{"compound": "Ba2 Sn1 Te3", "space_group": "Pnma, orthorhombic", "system": "(001) surface plane", "method": "r²SCAN+rVV10", "γ_surf [J m⁻²]": 0.33}
{"compound": "W11Al4", "space_group": "P-1", "system": "(032) surface", "method": "r2SCAN meta-GGA", "γ_surf [J m⁻²]": 2.79}
{"compound": "Ce1 Li2 P2", "space_group": "P-3m1, trigonal", "system": "(0001) surface plane", "method": "r2SCAN meta-GGA", "γ_surf [J m⁻²]": 0.38}
{"compound": "Au1 B1 Pd4", "space_group": "C2/m, monoclinic", "system": "(20-3) surface plane", "method": "r2SCAN meta-GGA", "γ_surf [J m⁻²]": 1.55}